First-principles data

- Se-site Ni in free-standing 1T-PtSe2 single layer: r2SCAN+rVV10 (remark: depends on the cell's size; not checked against measurements) formation energy when neutral (from fcc Ni and solid Se) 2.21 eV
- bimolecular gas-phase abstraction step NH2 + AlH(CH3)2 → NH3 + Al(CH3)2: ωB97X-D3(BJ) Hirshfeld charge of Al in the first product 0.37 e, newly formed N–H bond distance in product 2 1.01 angstrom, N–H Mayer bond order in the second product (new bond) 1.00, Hirshfeld (stockholder) charge on the second product's N atom -0.33 e
- amorphous SiO2 with 4.1 OH per nm², band of the bend of OH bonded to Si (mixed with the Si-O stretch of OH bonded to Si; the 3rd highest in wavenumber of 4 such; 2 modes per cell), 1.5 nm² cell: GGA-PBEsol (remark: such values missed their lab check in r2SCAN+rVV10; one small patch, and a learned potential made the glass) intensity-weighted mean harmonic frequency 983 cm⁻¹
- cubic indium oxide, O vacancy neighboring a F-for-O substitution, in the most stable geometry along its diffusion pathway: GGA-PBEsol (remark: the pair may not be bound; a rival form or path lies close; not checked against measurements) relaxation volume for q = +3, E_F at the VBM 7.7 Å³, defect relaxation volume in charge state +3 at E_F = E_CBM 23.6 Å³
- polar orthorhombic (Pca21) ZrO2 with Y on 6.25% of the cation sites and Ta on 6.25% of the cation sites, ε_biax = +2%, (001) film, one Zr28Y2Ta2O64 SQS, monodomain, axes: 1 long, 3 along P (P = 0 in fluorite): r²SCAN (remark: not checked against measurements) e33 -2.54 C m⁻², e31 -4.35 C m⁻², e32 -2.69 C m⁻², e15 -0.76 C m⁻², e24 0.43 C m⁻²
- cubic IrAl (No. 221), Al-on-Ir antisite: r²SCAN ΔV_rel, 108-site supercell 2.6 Å³, Bader charge on the Al antisite 1.60 e
- Al3Sc (Pm-3m), Ir migration by the vacancy mechanism, on Al's site, paired with a vacancy of Al: RPBE on r2SCAN geometries (remark: not checked against measurements) impurity–vacancy binding energy (positive if attractive) -0.08 eV
- amorphous InZnO_x (In/Zn = 5/1), In atom (bonded to 5 O; 2.82 Å from the defect) at interstitial H (charge +1; as a hydroxyl; nearest metals In at 2.6 Å, In at 2.7 Å, In at 2.7 Å, In at 2.8 Å and In at 3.0 Å): r²SCAN (remark: such values missed their lab check, which had only other elements; a learned potential made the glass) ¹¹⁵In quadrupolar coupling constant C_Q -188 MHz, electric field gradient asymmetry parameter 0.18
- gas-phase reaction InCl2(OtBu) → InCl(OtBu) + Cl: r2SCAN-D4//PBE0-D3(BJ) (remark: not checked against measurements) bond-breaking enthalpy at 298 K 355.1 kJ/mol
- InP (F-43m) with Se on 6.25% of the P sites (1.2×10²¹ cm⁻³), periodic array of neutral dopants, at the undoped r2SCAN+rVV10 lattice, no spin-orbit coupling: TASK on r2SCAN geometries (remark: the same calculation in HSE06 missed its lab check) rigid-band blue shift of the absorption edge of the undoped host at the same electron density 0.973 eV, optical mass for the same number of electrons added to the frozen bands of the undoped host 0.311 m_0, unscreened ħω_p (undoped host, rigid bands, same electron concentration) 2.33 eV
- combined attack by HF(aq) and H3O⁺(aq) on the SiON model cluster Si(NH2)3-OSiH3 with rupture of the Si–O bond, with 3 extra water molecules treated explicitly, 1 mol L⁻¹ preassembled etchant, via an associative pathway: LC-ωPBE-D3(BJ)/SMD//B3LYP-D4 (remark: this method missed its lab check) relative Gibbs energy of the pre-reactive complex (25 °C, separated reactants as zero) -34.7 kJ/mol, relative Gibbs free energy of TS1 (Si-F bond forming and 2 H transfers, 25 °C, separated reactants set to zero) -20.7 kJ/mol, G(first intermediate, adduct) − G(separated reactants) at 25 °C -65.7 kJ/mol, ΔG(IM2) relative to isolated reactants (adduct, T = 25 °C) -114.4 kJ/mol, Gibbs free energy of TS3 (Si-O bond formation) relative to the separated reactants at 25 °C -76.2 kJ/mol, Gibbs free energy of the third intermediate (adduct) relative to the separated reactants at 25 °C -108.4 kJ/mol
- 4H-silicon carbide, N interstitial, total spin moment of 1 μB in the 0 charge state and 0 μB in the -1 charge state, with a metastable structure in the -1 charge state: HSE06 + one-dimensional multiphonon theory (remark: such values missed their lab check badly, and real capture can be far faster) electron capture cross section by direct multiphonon emission at 300 K for the defect in charge state 0 1.6e-14 cm², electron capture cross section by direct multiphonon emission at 150 K for the defect in charge state 0 2.2e-14 cm², electron capture cross section by direct multiphonon emission at 450 K for the defect in charge state 0 1.3e-14 cm², electron capture coefficient C_n at 300 K by direct multiphonon capture, initial charge state 0 3.1e-07 cm³/s, E_σ for electron capture near 300 K, initial charge state q = 0 -0.01 eV
- non-crystalline Ga2O3, Ga atom (neighbours O at 1.87, 1.93, 1.96, 1.96 and 2.19 Å; nearest metal Ga at 2.96 Å; 4.47 Å from the defect) at an O vacancy holding two H (charge +1; as one H on metal and a hydroxyl; the missing O was bonded to 3 Ga; nearest metals Ga at 1.9 Å, Ga at 1.9 Å, Ga at 2.5 Å, Ga at 3.3 Å and Ga at 3.5 Å): HSE06 on r2SCAN geometries (remark: not checked against measurements; a learned potential made the glass; this method's Ga and In couplings were 30 to 70% too small in two measured radicals; the isotropic part lacks core polarization; this form is never the stable one in HSE06) a_iso for ⁶⁹Ga 74.5 MHz, smallest-magnitude principal value of the ⁶⁹Ga hyperfine tensor 72.9 MHz, ⁶⁹Ga hyperfine coupling A_yy (intermediate-magnitude principal value) 73.5 MHz, largest-magnitude principal value of the ⁶⁹Ga hyperfine tensor 77.1 MHz
- GaN (hexagonal, P63mc) with 2.78% Si occupancy on the Ga site (1.2×10²¹ cm⁻³), periodically repeated neutral dopants, lattice constants fixed at the undoped r2SCAN values, no SOC: HSE06 on r2SCAN geometries (remark: this method missed its lab check) Fermi level relative to the valence band maximum 4.422 eV, upward shift of the absorption onset energy 1.422 eV, conduction-electron optical mass m_opt 0.440 m_0, unscreened plasma frequency 1.96 eV
- amorphous InGaZnO4 of low density (4.75 g/cm³), O atom (bonded to 2 Ga and 1 Zn at 1.83 to 1.90 Å), defect-free, quenched sample 8: HSE06 on r2SCAN geometries (remark: such values missed their lab check; a learned potential made the glass; the sign means little, as η is near 1) NQCC C_Q for ¹⁷O 5.65 MHz
- H/Si(001)-(2×1) (fully covered apart from the reacting sites), band of the Si-H stretch of SiH bonded to Ge and two Si (one mode per cell) at the reacting site after the step SiH4(g) → SiH3* + H* (at the two atoms of one dimer (bare Si and bare Ge)), simulation cell of 2.4 nm²: rev-vdW-DF2 (remark: the product may have lower forms) harmonic frequency 2075 cm⁻¹
- the gas-phase protolysis MoO2Br2 + HCOOH → MoO2(HCOO)Br + HBr: PW6B95-D3(BJ)//ωB97X-D3(BJ) (remark: the same calculation in ωB97M-V missed its lab check on transition metals' reaction enthalpies) enthalpy of reaction at 298 K 33.1 kJ/mol
- HfO2/SiO2 on Si0.5Ge0.5(001) strained to Si, Si atom (bonded to 1 Si at 2.36 Å and 3 Ge at 2.38 to 2.39 Å; 7.4 Å into the Si0.5Ge0.5 from the Si0.5Ge0.5/SiO2 interface at the channel's lower face) in a stack: r2SCAN ΔSCF on HSE06 geometries (remark: atoms' shifts narrowly missed their lab check; one small model of the interface; the alloy is an ordered stand-in; the frozen core made Si's shifts 12% too large in test molecules) ΔBE(Si 2p) vs. the Si0.5Ge0.5 interior mean 0.01 eV
- wurtzite Al0.75Sc0.25N with Zr on 6.25% of the cation sites and compensating vacancies on 2.08% of the cation sites, (0001) film at +1% biaxial strain, one quasi-random Al32Sc12Zr3N48 cell: GGA-PBEsol (remark: not checked against measurements) clamped static relative permittivity perpendicular to the c axis 10.36, clamped static relative permittivity along the c axis 17.29
- the gas-phase dissociation Rh(CO)2 → Rh(CO) + CO: ωB97M-V//ωB97X-D3(BJ) (remark: not checked against measurements) D_0 1.24 eV
- H_i defect in amorphous In-Ga-Zn oxide, cation ratio In:Ga:Zn = 3:1:2: HSE06 + transition-state theory with r2SCAN prefactors (remark: a learned potential made the glass; the activation energy is too high, to judge by measurements) σ_Ea of the defect diffusion coefficient over samples, charge +1, 100 to 400 °C 0.21 eV
- gas-phase dissociation GaF3(C2H4)⁻ (rearranged) → GaF2(C2H4)⁻ (as loosely held pieces) + F: ωB97M-V//ωB97X-D3(BJ) (remark: not checked against measurements) D(0 K) 4.42 eV
- a-Ta2O5 slab with 4.7 surface OH per nm², reaction O-H* + RuCpEt(CO)2 → O-Ru(C5H5)(CO)2* + C2H6 (RuCpEt(CO)2 = dicarbonyl(cyclopentadienyl)(ethyl)ruthenium), supercell area of 1.27 nm²: r2SCAN+rVV10 (remark: this method missed its lab check on barriers; one patch of a glass that a learned potential made; the slab has a lower form) reaction barrier from the adsorbed state 1.14 eV, transition-state energy relative to the separated reactants -0.01 eV
- KNbO3 perovskite, film orientation: (001), biaxial strain: 0%, SG: R3m, axes: pseudocubic, a ≤ b: r2SCAN+rVV10 (remark: not checked against measurements) average polar shift of Nb in the a direction 0.106 angstrom, site-averaged Nb polar displacement δ_b 0.106 angstrom, site-averaged Nb polar displacement δ_c 0.106 angstrom
- hydroxylated monoclinic HfO2(-111) slab carrying 2.3 bridging and 2.3 terminal OH groups per square nanometer, band of the antisymmetric deformation of CH3 bonded to Si (6 modes per cell) at the reacting site after the step O-H* + SiMe3(NMe2) → O-SiMe3* + HNMe2, simulation cell of 1.3 nm²: rev-vdW-DF2 (remark: such values missed their lab check in r2SCAN+rVV10; the product may have lower forms) intensity-weighted mean harmonic frequency 1406 cm⁻¹
- bare NiSi(010), in the setting Pnma, whose b is the shortest axis, surface Ni atom (bonded to 4 Si, and to 2 C of the adsorbate; 0.2 Å above the adsorbate-free surface's top heavy atom) beside intact adsorbed pyridine, coverage 0.89 per nm²: r2SCAN ΔSCF on r2SCAN+rVV10 geometries (remark: its lab check passed, but had no case like this; the thin slab distorts; the surface is metastable, as it has a lower form) ΔE_B(Ni 2p3/2) relative to the substrate line -0.53 eV, Ni 2p3/2 initial-state shift vs. the substrate line -0.56 eV, ΔBE_final(Ni 2p3/2) vs. substrate peak 0.03 eV
- cubic indium arsenide (No. 216), substitutional Ti on the In sublattice at an anti-phase boundary on (110), after in-plane rigid-body translation from the ideal configuration, in the +1 charge state: PBEsol on r2SCAN geometries (remark: not checked against measurements; the reference site may not be converged) segregation energy at the site closest to the fault plane (negative = bound) 0.688 eV, segregation energy at the lowest-energy site near the fault (negative = bound) 0.024 eV
- rhombohedral ZrTi2Ni9 (No. 166), crystal structure from r2SCAN: r2SCAN with spin–orbit coupling ρ₀λ product along a (constant mean free path approximation) 64.0 ×10⁻¹⁶ Ω m², c-axis ρ₀λ figure of merit in the constant-mean-free-path approximation 30.8 ×10⁻¹⁶ Ω m², ρλ product (constant mean free path, from the direction-averaged conductivity) 47.1 ×10⁻¹⁶ Ω m²
- F-loss channel forming ReF5⁻ in DEA to gaseous ReF6: r2SCAN-D4//ωB97X-D3(BJ) (remark: not checked against measurements) thermochemical reaction threshold ΔE(0 K) 1.44 eV
- a-InGaZnO (In:Ga:Zn = 2:3:1), O atom (bonded to 1 In, 1 Ga and 1 Zn at 1.83 to 2.12 Å), non-defective cell, melt-quench realization 2: LAK on r2SCAN geometries (remark: such values missed their lab check; a learned potential made the glass) NQCC C_Q for ¹⁷O 4.49 MHz
- the reaction Ti(NH3)Cl2* → Ti(HCl)(NH2)Cl* on N/Ti-terminated TiN(100): r2SCAN+rVV10//rev-vdW-DF2 (remark: this method puts whole depositions too far uphill) ΔE_rxn (species adsorbed separately) 1.60 eV
- a-InGaZnO (In:Ga:Zn = 4:2:3), O atom (bonded to 2 In, 1 Ga and 1 Zn; 3.44 Å from the defect) at an O vacancy holding one H (charge +1; as H on metal; the missing O was bonded to 1 In, 1 Ga and 2 Zn; nearest metals Zn at 1.8 Å, Zn at 2.1 Å, In at 2.5 Å, Ga at 2.9 Å and Zn at 3.4 Å): LAK on r2SCAN geometries (remark: such values missed their lab check; a learned potential made the glass) NQCC C_Q for ¹⁷O -2.79 MHz